- 1T-HfSe2 [P-3m1], Pb substituting for Hf, 1 in 9: HSE06 calculated maximum bandgap in the neighbourhood of the Fermi energy 0.823 eV, calculated ε(lowest unoccupied) − ε(highest occupied) 0.051 eV [experiment: undoped HfSe2 (CdI2 type, P-3m1): band gap 1.13 eV (indirect, optical absorption)]
- Ta2Nb5, slab model of the (0001) surface, about 13 Å thick ({111} on the underlying cubic axes), with V for the outermost Ta: PBEsol D(E) averaged from about 0.2 eV below to about 0.2 eV above E_F 1.199 states/eV per atom, spin polarization ratio near the Fermi energy 1.81 %, highest spin moment of any atom 0.201 μ_B
- BaZnAl3 [I4mm, no. 107], neutral V_{Zn}, 45-atom cell: r²SCAN average outward displacement of the defect's nearest neighbors 0.097 Å, largest displacement of a host atom 0.348 Å
- (10-10)-oriented NiAuIn2 surface [P-3m1, no. 164], 14.4 Å film: BEEF-vdW electron work function 4.16 eV
- (100)-oriented MnN surface [I4/m, no. 87], 11.1 Å film: r²SCAN (remark: doubtful) E_surf 0.22 J m⁻²
- (100)-oriented Cu2AlBSe4 surface [I-4, no. 82], 10.8 Å film: HISS+SOC valence band maximum below the vacuum level 6.49 eV
- stannite Ag2ZnSnS4, Se_{Ag}, 1 in 10: HSE06 (remark: doubtful: the cell isn't fully relaxed) substitutional energy 2.57 eV
- Ag2RhBr6 [P-31m, no. 162]: LDA D(E) averaged from about 0.4 eV below to about 0.4 eV above E_F 0.705 states/eV per atom
- Ca2Zn3InGa4 [C222, no. 21], Hf_{Ca}, 1 in 6: BLYP (remark: doubtful: it includes the strain energy of another functional's geometry) substitutional energy 2.23 eV
- (100)-oriented V7W2Mo2 surface [C2/m, no. 12], 5.4 Å film: PET-OMAD-S (machine-learned potential) E_surf 3.24 J m⁻²
- Ca3Cu4Si2 [C2/m, no. 12], neutral Si_{Cu} (next to 2 Cu and 1 Si), 27-atom cell: LDA D(E) averaged from about 0.4 eV below to about 0.4 eV above E_F 0.429 states/eV per atom
- (100)-oriented ScPt2Zn surface [I-4m2, no. 119], 7.6 Å film: HSEsol (remark: doubtful: it includes the strain energy of another functional's geometry) E_surf 1.99 J m⁻²